double perovskite Sr₂DyRuO₆, (010)-oriented surface, top layer O, then O and Sr by DFT (r2SCAN) => specific surface energy 1.33 J/m^2
GaP, P-site O complexed with Ga-site Zn (O_{P}–Zn_{Ga}) by hybrid DFT (HSE06) => E_bind for Fermi level at the valence band maximum (positive if bound) 0.91 eV, E_bind for Fermi level in the middle of the gap (positive if bound) 0.91 eV, E_bind for Fermi level at the conduction band minimum (positive if bound) -0.16 eV, E_bind for neutral defects (positive if bound) 2.30 eV